First-principles data

r²SCAN+rVV10 predicts that Ba2SrSnSe4 (P2/m) has a barium 5p occupation number per atom of 6.0, a Ba 5p-band center vs. VBM (occupied states) of -12.60 eV, a tin 5s occupation number per atom of 1.9, a Sn 5s-band center vs. VBM (occupied states) of -5.22 eV, a tin 5p occupation number per atom of 1.7 and a selenium 4p occupation number per atom of 5.2.